At the PET-OMat-S+D3(BJ) (machine-learned potential) level, Mg5STe4 (No. 119) shows a volume of 30 Å³/atom. According to PET-OMat-S+D3(BJ) (machine-learned potential), AuGaBrI3 (P1) has a volume of 36 Å³/atom. According to MACE-MPA-0 (machine-learned potential), AlInV2O8 (C2/m) has a volume of 13 Å³/atom. According to AM05, ScAlV2O8 (No. 119) has a volume of 11 Å³/atom. According to DFT-PBEsol, Nb4Mo3Ni (No. 47) has a volume of 16 Å³/atom. According to DFT-PBEsol, Pd3Sb2 (No. 72) has a volume of 19 Å³/atom. According to DFT-PBEsol, Ca3MgIn (No. 63) has a volume of 31 Å³/atom. According to DFT-PBEsol, MgYCo3Cu (No. 160) has a volume of 14 Å³/atom. At the DFT-PBEsol level, BaCuBiSe3 (No. 11) shows a volume of 27 Å³/atom. At the DFT-PBEsol level, TaNb7N8 (No. 187) shows a volume of 10 Å³/atom. According to MACE-MPA-0 (machine-learned potential), Ga3PAs2 (No. 5) has a volume of 23 Å³/atom. At the DFT (r2SCAN) level, Fe5CoPd2Pt2 (Pmm2) shows a volume of 13 Å³/atom. According to r²SCAN+rVV10, Nb2Ir2GaBi (No. 122) has a volume of 19 Å³/atom. According to hybrid DFT (HSE06), MgCdSSe (No. 123) has a volume of 21 Å³/atom. At the hybrid DFT (HSE06) level, ZnCdSi2As4 (C2) shows a volume of 23 Å³/atom. According to rev-vdW-DF2, PtPdSe3S (No. 8) has a volume of 22 Å³/atom. At the MS1 level, CdSiP2 (I-42d) shows a volume of 21 Å³/atom. At the PET-OMAD-S (machine-learned potential) level, Mg5CdLa8Ge2 (No. 139) shows a volume of 28 Å³/atom. At the r²SCAN+rVV10 level, W4O6I5Br3 (No. 1) shows a volume of 25 Å³/atom. At the DFT (r2SCAN) level, PdPt2AgO6 (No. 65) shows a volume of 12 Å³/atom. At the DFT-PBEsol level, LaBi2Sc3O9 (Cm) shows a volume of 13 Å³/atom. According to DFT (r2SCAN), Lu2NbVO8 (No. 119) has a volume of 13 Å³/atom. According to DFT-PBEsol, BiTeS (No. 12) has a volume of 30 Å³/atom. According to SOGGA, Fr5Br2I3 (No. 12) has a volume of 54 Å³/atom.